Calculated properties

- InGaSeS2 (Cc), (100) surface: DFT-r2SCAN surface energy 0.30 J/m²